Task: estimate the PBE+D3(BJ) result for ordered In₀.₅Ga₁.₅O₃ in No. 8 (at 6 GPa).
Answer: electron effective mass 0.22 m_e

Task: estimate the PBE result for Ag₂InGaS₄ in No. 82 (+3.6% shear deformation between [001] and [100]).
Answer: electron effective mass 0.11 m_e

Q: What does PBEsol give for ScZnInO₄ in No. 160 (+2.25% (11-20) biaxial strain)?
A: The electron effective mass is 0.25 m_e.

Q: What does optB88-vdW give for HfSiN2O in Cc?
A: The electron effective mass is 0.81 m_e.

Task: estimate the LDA result for ordered Ge₀.₅Si₂.₅N₄ in No. 6.
Answer: electron effective mass 0.50 m_e

Task: estimate the revPBE result for Ga2AlAs3 in Imm2 (+2% biaxial strain in the (001) plane).
Answer: electron effective mass 0.06 m_e

Q: What does LDA give for CdMnTe₂ in No. 8 (+1.5% (001) biaxial strain)?
A: The electron effective mass is 1.13 m_e.

Q: What does PBE give for Cs₄TiGeCl₁₂ in No. 166 (at 4 GPa)?
A: The electron effective mass is 1.21 m_e.

Task: estimate the r2SCAN result for NaBiTi2O6 in P4mm (remark: doubtful: it relaxed to a cell whose proportions differ from the given one's by over 8%).
Answer: electron effective mass 0.95 m_e

Task: estimate the GLLB-SC result for ordered Sn₀.₅Si₀.₅O₂ in No. 65 (keeping the GeSiO₄ lattice).
Answer: electron effective mass 0.41 m_e

As measured, unstrained SiC (4H, P63mc) has an electron mass of 0.36 m_e (300 K).
Task: estimate the LDA result for 4H-SiC (ε_[1-100] = +0.8%, uniaxial) (remark: doubtful: the result may have an error that comes from the set-up or the analysis).
Answer: electron effective mass 0.34 m_e

Task: estimate the LDA result for cubic CsTlCl3 in Fm-3m (+3% uniaxial strain along [111]).
Answer: electron effective mass 0.18 m_e

Task: estimate the PBE+D3(BJ) result for SnSSe in No. 8 ((001) in-plane biaxial strain of +2%, no out-of-plane cell relaxation).
Answer: electron effective mass 0.35 m_e

As measured, TiO2 (anatase, I41/amd) has an electron mass of 1 m_e (approximate).
Task: estimate the PBE+U result for TiO₂ in No. 152.
Answer: electron effective mass 1.43 m_e

Task: estimate the PBE result for MgLu₂O₄ in No. 139.
Answer: electron effective mass 0.34 m_e

Task: estimate the PBEsol result for ordered Hf₀.₅Ti₀.₅O₂ in No. 166.
Answer: electron effective mass 0.96 m_e

Task: estimate the revPBE+D3(BJ) result for Mg₅ZnO₆ in No. 12 (+0.75% (010) biaxial strain).
Answer: electron effective mass 0.32 m_e

Q: What does PBEsol give for LuNiP in No. 216?
A: The electron effective mass is 0.62 m_e.

Q: What does PBEsol give for GeWO₅ in No. 26 (keeping the SnWO₅ lattice) (remark: doubtful: the gap is so narrow that the bands may be inverted)?
A: The electron effective mass is 0.67 m_e.

Q: What does r2SCAN+D3(BJ) give for CsKGe₂Br₆ in No. 6 (keeping the CsRbGe₂Br₆ lattice)?
A: The electron effective mass is 0.62 m_e.

Task: estimate the PBEsol result for TaN in I41md (-1% biaxial strain in the (001) plane).
Answer: electron effective mass 0.42 m_e

Task: estimate the PBE result for FeZrO₃ in No. 161 (remark: doubtful: the gap is so narrow that the bands may be inverted).
Answer: electron effective mass 6.36 m_e

Task: estimate the PBE result for Ca₄PSbO in No. 107 (-0.8% (001) biaxial strain).
Answer: electron effective mass 0.26 m_e

Experimentally, unstrained CuI (γ, zincblende, F-43m) has an electron mass of 0.3 m_e.
Q: What does PBE+D3 give for CuI in No. 156 ((0001) in-plane biaxial strain of +2%, no out-of-plane cell relaxation)?
A: The electron effective mass is 0.23 m_e.